First-principles data

According to DFT-r2SCAN, Au2Ga2Se3S (space group C2) has a gravimetric heat capacity at constant volume (298 K) of 0.235 J/g·K.
At the DFT-r2SCAN level, YbCu4Ag (space group F-43m) shows a volume per atom of 14.7 Å3/atom.
According to r2SCAN with spin–orbit coupling, negative charge carriers (e⁻) in Ba2ZnBiSb (space group Cmc21) (remark: The undoped crystal's own electrons and holes change the coefficient by 10 μV/K or more up to 10¹⁹ per cm³ at 600 K and up to 10¹⁹ at 900 K, and the second set's often at heavier doping and lower temperature too. Those values hang on the gap, and on giving electrons and holes the same relaxation time. r2SCAN usually makes a gap too narrow. HSE06 gives these bands a gap of 0.25 eV) has a (S²σ/τ)_max at T = 300 K of 3.7 ×10¹⁰ W/(m K² s), a (S²σ/τ)_max at T = 600 K of 11 ×10¹⁰ W/(m K² s) and a (S²σ/τ)_max at T = 900 K of 19 ×10¹⁰ W/(m K² s).
At the r2SCAN with spin–orbit coupling level, trizinc dinitride (space group Ia-3) (remark: The undoped crystal's own electrons and holes change the coefficient by 10 μV/K or more up to 10¹⁹ per cm³ at 300 K, up to 10²⁰ at 600 K and up to 10²⁰ at 900 K, and the second set's often at heavier doping and lower temperature too. Those values, of which some even have their sign reversed, hang on the gap, and on giving electrons and holes the same relaxation time. r2SCAN usually makes a gap too narrow. HSE06 gives these bands a gap of 0.93 eV) shows a Seebeck coefficient S (undoped, DOS scattering, 300 K) of -84 μV K⁻¹, a Seebeck coefficient S (undoped, DOS scattering, 600 K) of -39 μV K⁻¹ and a Seebeck coefficient S (undoped, DOS scattering, 900 K) of -31 μV K⁻¹.